PtSc6S4 in Cmcm by DFT (r2SCAN) => interband ε2 (0.5 eV) 65, interband ε2 (0.75 eV) 39, interband ε2 (1 eV) 32, interband ε2 (1.25 eV) 27, interband ε2 (1.5 eV) 17, interband ε2 (2 eV) 9.7
HfTaMo in Amm2 by DFT (r2SCAN) => interband ε2 (0.5 eV) 83, interband ε2 (0.75 eV) 58, interband ε2 (1 eV) 45, interband ε2 (1.25 eV) 39, interband ε2 (1.5 eV) 37, interband ε2 (2 eV) 31
Sr2PtIn in Amm2 by DFT (r2SCAN) => interband ε2 (0.5 eV) 53, interband ε2 (0.75 eV) 37, interband ε2 (1 eV) 21, interband ε2 (1.25 eV) 15, interband ε2 (1.5 eV) 14, interband ε2 (2 eV) 7.8
HoPt in Pnma by DFT (r2SCAN) => interband ε2 (3 eV) 15, interband ε2 (5 eV) 8.4
ZrMnCo2Ir2Al2 in P-4m2 by DFT (r2SCAN) => interband ε2 (3 eV) 19, interband ε2 (5 eV) 11
MnCo in Imma by DFT (r2SCAN) => interband ε2 (3 eV) 18, interband ε2 (5 eV) 8.4
La6Mg23Ge in Fm-3m by DFT (r2SCAN) => interband ε2 (3 eV) 9.3, interband ε2 (5 eV) 2.8
Ag2HgGeSe4 in I-42m by r2SCAN+rVV10 => interband ε2 (0.5 eV) 3.0, interband ε2 (0.75 eV) 2.9, interband ε2 (1 eV) 3.0, interband ε2 (1.25 eV) 3.6, interband ε2 (1.5 eV) 5.4, interband ε2 (2 eV) 5.7